compound; space group; theory; minimum osmium–chlorine bond distance d_min [Å]; minimum iodine–chlorine bond distance d_min [Å]
OsICl6; C2/m, no. 12; r2SCAN+rVV10; 2.27; 2.58